Computed values

When tetragonal Ca2Ag7Zn [P-4m2, #115] is calculated with r²SCAN, the mean Bader basin volume (Ca) is 15.0 Å³, the mean Bader basin volume (Ag) is 23.6 Å³ and the mean Bader basin volume (Zn) is 17.4 Å³.

When orthorhombic LaMgPdGa2 [Imm2, #44] is calculated with r²SCAN (remark: metallic, and in good metals electrons carry most of the heat), the bulk over shear modulus is 2.35, the longitudinal sound speed is 4.35 km/s, the transverse sound speed is 2.26 km/s, the mean sound speed is 2.53 km/s, the Debye temperature is 274 K and the minimum lattice thermal conductivity is 0.65 W/(m K).

When La4PtAg3 [Pmm2] is calculated with r²SCAN, the colour CIELAB (L*) is 74, the colour CIELAB (a*) is 6, the colour CIELAB (b*) is 6 and the colour CIELAB (C*) is 8.

When monoclinic Ca2N2F [C2/c, #15] is calculated with r²SCAN, the electrons per atom (filled shells, N 2p) is 4.0, the band centre from the Fermi level (filled shells, N 2p) is -4.69 eV, the electrons per atom (filled shells, F 2p) is 5.8 and the band centre from the Fermi level (filled shells, F 2p) is -7.20 eV.

When C26H30Cl2F2N4O2Pd [P-1] is calculated with r2SCAN+rVV10, the elastic constant (C11) is 14.8 GPa, the elastic constant (C12) is 7.6 GPa, the elastic constant (C13) is 8.3 GPa, the elastic constant (C22) is 29.8 GPa, the elastic constant (C23) is 9.2 GPa and the elastic constant (C33) is 32.9 GPa.

When tetragonal Ca2Pt4InSb3 [P-4m2, #115] is calculated with r²SCAN, the permittivity at 633 nm (ε1) is -4.0 and the permittivity at 633 nm (ε2) is 12.

We ran r2SCAN+rVV10 on triclinic C14H9Cl3N2 [P-1, #2] and found that its hole mass (along b) is 2.8 m_e and its hole mass (at 16° from the normal to the ab plane) is 22 m_e.

We ran r²SCAN on La2SnGe [P21/m] and found that its electrons per atom (filled shells, La 5d) is 2.2, its band centre from the Fermi level (filled shells, La 5d) is -1.69 eV, its electrons per atom (filled shells, La 4f) is 0.1, its band centre from the Fermi level (filled shells, La 4f) is -1.52 eV, its electrons per atom (filled shells, Sn 5s) is 1.3 and its band centre from the Fermi level (filled shells, Sn 5s) is -7.24 eV.

We ran r²SCAN on Sr2CaReO6 [P21/c] and found that its mean Bader basin volume (Sr) is 16.6 Å³, its mean Bader basin volume (Ca) is 11.0 Å³, its mean Bader basin volume (Re) is 9.2 Å³ and its mean Bader basin volume (O) is 14.0 Å³.

When orthorhombic AgAlSbS4 [Imma, #74] is calculated with r²SCAN, the nearest neighbours (Al–S) is 2.43 Å, the nearest neighbours (Ag–S) is 2.46 Å and the nearest neighbours (Sb–S) is 2.63 Å.

When AlTaS4 [P2/m] is calculated with r2SCAN+rVV10, the hole mass (at 2° from a) is 0.22 m_e, the hole mass (along b) is 1.4 m_e and the hole mass (at 2° from the normal to the ab plane) is 1.5 m_e.

We ran r²SCAN on orthorhombic Pd5AuAl6 [Cmmm, #65] and found that its volume is 14 Å³ per atom.

We ran r²SCAN on tetragonal SrAu8Al4 [I4/mmm, #139] and found that its colour CIELAB (L*) is 87, its colour CIELAB (a*) is -1, its colour CIELAB (b*) is 5 and its colour CIELAB (C*) is 5.

When triclinic C24H26Co [P-1, #2] is calculated with r2SCAN+rVV10, the calculated band gap is 1.4 eV.

When C14H10N4S2 [P21/c] is calculated with r2SCAN+rVV10 shifted to the HSE06 gap, the refractive index at 589 nm (nearly perpendicular to the bc plane) is 1.68, the refractive index at 589 nm (along b) is 2.16 and the refractive index at 589 nm (at 7° from c) is 2.62.

When tetragonal LaPd2P2 [I4/mmm, #139] is calculated with r²SCAN, the states at the Fermi level per eV per atom of its element (La 5d) is 0.29, the states at the Fermi level per eV per atom of its element (La 4f) is 0.087, the states at the Fermi level per eV per atom of its element (Pd 4d) is 0.22 and the states at the Fermi level per eV per atom of its element (P 3p) is 0.24.